Calculated properties

two H trapped at one O vacancy in amorphous In–Zn–O with an In:Zn cation ratio of 5:1 (site average) was studied in HSE06 (relaxed in HSE06) (remark: a learned potential made the glass; not checked against measurements; a larger cell would probably lower r2SCAN's barrier at some sites), where its lowest single-hop barrier (charge 0, from two H on metals to one H on metal and a hydroxyl) equals 1.10 eV.
An O atom (bonded to 1 In and 2 Ga; 3.40 Å from the defect) at interstitial H (charge -1; as H on metal; nearest metals Ga at 1.7 Å, Zn at 1.8 Å, Zn at 2.7 Å, Ga at 3.0 Å and Ga at 3.1 Å) in amorphous 2:2:1 indium-gallium-zinc oxide was studied in HSE06 on r²SCAN geometries (remark: such values missed their lab check; a learned potential made the glass; usually not the lowest form at this charge), where its quadrupole coupling C_Q of ¹⁷O equals -5.93 MHz.
antimony-doped germanium (Fd-3m) with a substitutional dopant concentration of 3.4×10²⁰ cm⁻³ (0.781 at.%) (periodic neutral impurities, r2SCAN lattice of the undoped host, spin-orbit coupling neglected, conduction band minimum taken at the L point) was studied in TASK on r²SCAN geometries (remark: not checked against measurements; the sampled k-points may miss some valleys), where its Fermi level above the conduction band edge (undoped host with as many electrons in jellium) equals 0.276 eV.
An O atom (of a hydroxyl; neighbours Zn at 2.08 Å (which has 4 O), Zn at 2.09 Å (4 O), In at 2.32 Å (5 O); H at 0.974 Å; 0.97 Å from the defect) at an O vacancy holding two H (charge +2; as one H on metal and a hydroxyl; the missing O was bonded to 3 In and 1 Zn; nearest metals Zn at 2.1 Å, In at 2.1 Å, In at 2.2 Å, In at 2.7 Å and Zn at 2.8 Å) in amorphous In-Zn oxide (In:Zn = 1:3) was studied in DFT-r2SCAN (remark: such values missed their lab check; a learned potential made the glass), where its quadrupole coupling C_Q of ¹⁷O equals -5.79 MHz and its field-gradient asymmetry η equals 0.37.